DFT results

At the r²SCAN level, Ge2LiN3 [Cmc2_1] shows a one-dimensional rms displacement of Li atoms at 298 K of 0.100 Å, a one-dimensional rms displacement of Ge atoms at 298 K of 0.055 Å and a one-dimensional rms displacement of N atoms at 298 K of 0.068 Å.
According to PBEsol on HSE06 bands with spin–orbit coupling, p-type conduction in chalcopyrite magnesium silicon arsenide [I-42d] has a total density-of-states effective mass at room temperature of 0.37 m_e, a band-edge effective density of states at room temperature of 0.55 ×10¹⁹ per cm³, a modelled thermoelectric power at 1 × 10¹⁸ carriers/cm³ and 300 K of 310 μV/K, a PF_max (model, 300 K) of 11 μW/(cm K²), an electronic contribution to the dielectric constant of 8.80 and an εs of 11.1.
At the HSE06 with spin–orbit coupling level, conduction electrons in C6H8AgN3O2 [P2_1] shows a 300 K Seebeck coefficient when doped to 1e+18 carriers per cubic centimeter of -646 μV/K, a 300 K Seebeck coefficient when doped to 1e+19 carriers per cubic centimeter of -448 μV/K, a 300 K Seebeck coefficient when doped to 1e+20 carriers per cubic centimeter of -250 μV/K and a 300 K Seebeck coefficient when doped to 1e+21 carriers per cubic centimeter of -68 μV/K.
At the r2SCAN+U level, NiO4Pt [Cmmm] shows a one-dimensional rms displacement of Ni atoms at 0 K of 0.036 Å, a one-dimensional rms displacement of Pt atoms at 0 K of 0.024 Å and a one-dimensional rms displacement of O atoms at 0 K of 0.052 Å.